First-principles data

Cu4AuGa intermetallic [Pmmn, no. 59]; r2SCAN; unscreened plasma energy of free electrons 7.58 eV; least unscreened plasma energy over polarisations 7.32 eV; plasmonic quality −ε1/ε2 at 633 nm 2.1; sunlight absorbed by an opaque piece 21 %; daylight through a 10 nm film 42 %; width of hyperbolic range 0.00 eV